{"formula": "pyrrole adsorbed on TiN(111), with a full layer of O in the places of the next N", "case": "coverage 1.08 per nm², intact", "xc": "vdW-DF2", "remark": "an idealized termination; a bond of the surface opens", "min. d(C–Ti), adsorbate C to surface Ti [Å]": 2.41}